[DD-RSH-CAM] ScAl7N8 in Cm, interstitial Cl, an ordered alloy: shortest Cl–N separation, defect charge 0 = 2.07 Å, shortest Cl–Al separation, defect charge -1 = 2.11 Å